{"formula": "gallium phosphide (GaP)", "case": "As-for-Ga substitution", "xc": "DD-RSH-CAM", "d_min(As–P), q = +2 [Å]": 2.35, "Δr(As) from the lattice site, q = +2 [Å]": 0.02, "d_min(As–P), q = +1 [Å]": 2.38, "Δr(As) from the lattice site, q = +1 [Å]": 0.06, "d_min(As–P), q = 0 [Å]": 2.41, "Δr(As) from the lattice site, q = 0 [Å]": 0.20}